DFT results

MACE-MPA-0 (machine-learned potential) predicts that ordered MnTe0.75Se0.25 [No. 166] (ε_[0001] = -0.75%, uniaxial) has an energy relative to the unstrained cell of 0.231 meV/atom and a uniaxial stress, positive in tension of -0.426 GPa. Tersoff (force field) predicts that GeSi7 [R3m] (+3% uniaxial strain along [0001]) has an energy relative to the unstrained cell of 9.265 meV/atom and a uniaxial stress, positive in tension of 4.857 GPa. Vashishta (force field) gives wurtzite InP [P63mc] (+2% biaxial strain in the (0001) plane, other dimensions held) an energy relative to the unstrained cell of 8.996 meV/atom and a mean in-plane stress, positive in tension of 2.651 GPa. r²SCAN gives HfZrO4 [P-4m2] (-3% biaxial strain in the (001) plane, other dimensions held) an energy relative to the unstrained cell of 43.66 meV/atom and a mean in-plane stress, positive in tension of -21.84 GPa. PET-OMat-S (machine-learned potential) predicts that MgZn2O3 [No. 8] (ε_[100] = +1.6%, uniaxial) has an energy relative to the unstrained cell of 1.209 meV/atom and a uniaxial stress, positive in tension of 1.965 GPa. PET-MAD-S 1.6 (machine-learned potential) predicts that chalcopyrite zinc germanium diarsenide (ε_biax = -1.5% in the (110) plane) has an energy relative to the unstrained cell of 4.467 meV/atom and a mean in-plane stress, positive in tension of -2.159 GPa. GGA-PBE predicts that LaYBr3Cl3 [No. 174] (ε_biax = +1.5% in the (0001) plane) has an energy relative to the unstrained cell of 0.447 meV/atom and a mean in-plane stress, positive in tension of 0.220 GPa. optB88-vdW gives Te3MoO12 [R-3] (+1% biaxial strain in the (0001) plane, other dimensions held) an energy relative to the unstrained cell of 1.659 meV/atom and a mean in-plane stress, positive in tension of 2.023 GPa. GGA-PBEsol gives Ge2SbPO [No. 8] (biaxially strained by -2.25% in the (100) plane, cell otherwise fixed) an energy relative to the unstrained cell of 9.289 meV/atom and a mean in-plane stress, positive in tension of -3.133 GPa. GGA-PBE gives ordered Sc0.25Al0.25In0.5N [No. 10] (ε_biax = +1% in the (001) plane) an energy relative to the unstrained cell of 2.869 meV/atom and a mean in-plane stress, positive in tension of 3.918 GPa. PET-MAD-S 1.6 (machine-learned potential) gives Cd2SnMgO4 [Pmm2] (+1.6% biaxial strain in the (001) plane, other dimensions held) an energy relative to the unstrained cell of 4.728 meV/atom and a mean in-plane stress, positive in tension of 2.963 GPa. PET-OMAD-S (machine-learned potential) gives MoRu [P-6m2] (+1.2% biaxial strain in the (0001) plane) an energy relative to the unstrained cell of 6.186 meV/atom and a mean in-plane stress, positive in tension of 5.233 GPa. PET-OMat-S (machine-learned potential) gives CoCuAl5 [No. 8] (ε_biax = +1% in the (010) plane) an energy relative to the unstrained cell of 1.208 meV/atom and a mean in-plane stress, positive in tension of 1.375 GPa. GGA-PBEsol predicts that a two-dimensional structure of copper indium selenophosphate (+1% uniaxial strain along the shortest lattice vector) has an energy relative to the unstrained cell of 0.502 meV/atom and a uniaxial stress, positive in tension of 0.484 N/m. PET-OMat-S (machine-learned potential) gives PbGa2O4 [No. 9] (biaxially strained by +1.5% in the (001) plane, cell otherwise fixed) an energy relative to the unstrained cell of 3.124 meV/atom and a mean in-plane stress, positive in tension of 2.032 GPa. GGA-PBE gives tantalum(V) oxide [No. 59] (ε_biax = -1% in the (100) plane) an energy relative to the unstrained cell of 3.407 meV/atom and a mean in-plane stress, positive in tension of -3.868 GPa.